HSE06 on r2SCAN geometries predicts that an O atom (bonded to 3 In and 1 Ga; 3.05 Å from the defect) at interstitial H (charge -1; as a hydroxyl; nearest metals Ga at 2.4 Å, Zn at 2.5 Å, In at 2.5 Å, Zn at 3.0 Å and In at 3.0 Å) in a-InGaZnO4 at a low density of 4.75 g/cm³ (remark: such values missed their lab check; a learned potential made the glass; it may ionize in a larger cell; metals trap two of the electrons, and in HSE06 such forms are almost never as stable as charge +1) has a ¹⁷O quadrupolar coupling constant C_Q of -3.19 MHz.